Simulation summary

Crystal; Space group; Functional; Lowest ω_opt(Γ) (< 0 if imaginary) [cm^-1]
SnGe₂Si₅; P3m1; GFN1-xTB (tight binding); 36.27